Computed values

r²SCAN+SOC run on RhCu5(010) surface in C2/m, monoclinic, film thickness 5.4 Å (remark: doubtful: it includes the strain energy of another functional's geometry) finished: surface energy σ = 1.91 J m⁻²
HSE06+D3 run on HfSn2Se6 in R-3, rhombohedral, 2D sheet, 2L finished: calculated Eg = 1.14 eV
DFT (r2SCAN) run on Hf3RhPd2Al3 in P-62m, hexagonal finished: enthalpy of formation = -0.81 eV atom⁻¹
DFT (PBEsol) run on Cs2Au2SnS4 in Fddd, orthorhombic, neutral Va_S, 36-atom simulation cell (remark: doubtful: it relaxed to a cell whose proportions differ from the given one's by over 8%) finished: calculated largest energy gap near the Fermi level = 1.733 eV, calculated highest occupied to lowest unoccupied eigenvalue gap = 1.733 eV